Computed values

| compound | symmetry | functional | result |
|---|---|---|---|
| Ba2PrSbO6 | Fm-3m | r²SCAN | elastic modulus c11 275 GPa; elastic modulus c12 65.0 GPa; elastic modulus c44 46.3 GPa |
| Cs₂MgSe₂ | Ibam, orthorhombic | r2SCAN+rVV10 | elastic modulus c44 0.6 GPa; elastic modulus c55 10.1 GPa; elastic modulus c66 3.2 GPa |
| YMg₂Si₂ | P4/mmm, tetragonal | r²SCAN | elastic modulus c11 138 GPa; elastic modulus c12 43.5 GPa; elastic modulus c13 28.7 GPa; elastic modulus c33 194 GPa; elastic modulus c44 35.8 GPa; elastic modulus c66 54.6 GPa |
| Sc₆SiAs₂Se₃ | C2/m, monoclinic | r²SCAN | elastic modulus c46 -7.6 GPa |
| CaAlGeF | P4/nmm | r²SCAN | elastic modulus c11 157 GPa; elastic modulus c12 22.1 GPa; elastic modulus c13 33.9 GPa; elastic modulus c33 91.7 GPa; elastic modulus c44 27.2 GPa; elastic modulus c66 28.5 GPa |
| Y(CN₂)F | P2₁/m, monoclinic | r²SCAN | elastic modulus c44 51.5 GPa; elastic modulus c55 49.1 GPa; elastic modulus c66 46.0 GPa; elastic modulus c15 -55.1 GPa; elastic modulus c25 -9.1 GPa; elastic modulus c35 -39.4 GPa |
| Sr2Ir2Zn | Immm | r²SCAN | elastic modulus c44 27.4 GPa; elastic modulus c55 30.0 GPa; elastic modulus c66 46.1 GPa |
| YZrFe₂Ge₂C | Cm, monoclinic | r²SCAN | elastic modulus c46 -2.0 GPa |
| LaOF | Pnma, orthorhombic | r²SCAN | elastic modulus c44 51.7 GPa; elastic modulus c55 53.9 GPa; elastic modulus c66 70.9 GPa |
| Er₆Ni₂Sn | Immm, orthorhombic | r²SCAN | elastic modulus c11 103 GPa; elastic modulus c12 36.9 GPa; elastic modulus c13 55.4 GPa; elastic modulus c22 103 GPa; elastic modulus c23 43.8 GPa; elastic modulus c33 103 GPa |
| Na₄Sn₄(C₂O₄)₃F₆ | P1̄, triclinic | r²SCAN | elastic modulus c45 0.0 GPa; elastic modulus c46 2.0 GPa; elastic modulus c56 7.9 GPa |
| ZrNb₂Sb | Cmcm, orthorhombic | r²SCAN | elastic modulus c11 189 GPa; elastic modulus c12 124 GPa; elastic modulus c13 134 GPa; elastic modulus c22 242 GPa; elastic modulus c23 87.9 GPa; elastic modulus c33 195 GPa |
| TbCoSn | Pnma, orthorhombic | r²SCAN | elastic modulus c11 130 GPa; elastic modulus c12 43.7 GPa; elastic modulus c13 54.0 GPa; elastic modulus c22 168 GPa; elastic modulus c23 53.4 GPa; elastic modulus c33 103 GPa |
| Li₆CuB₄O₁₀ | P1, triclinic | r²SCAN | elastic modulus c11 174 GPa; elastic modulus c12 69.0 GPa; elastic modulus c13 28.1 GPa; elastic modulus c22 83.2 GPa; elastic modulus c23 27.0 GPa; elastic modulus c33 219 GPa |
| C₁₅H₁₃Br₂MnN₃ | P1̄, triclinic | r2SCAN+rVV10 | elastic modulus c11 21.2 GPa; elastic modulus c12 10.3 GPa; elastic modulus c13 9.7 GPa; elastic modulus c22 21.0 GPa; elastic modulus c23 10.5 GPa; elastic modulus c33 22.0 GPa |
| LaPd₂PtSi | I4mm, tetragonal | r²SCAN | elastic modulus c11 184 GPa; elastic modulus c12 104 GPa; elastic modulus c13 115 GPa; elastic modulus c33 200 GPa; elastic modulus c44 50.0 GPa; elastic modulus c66 52.8 GPa |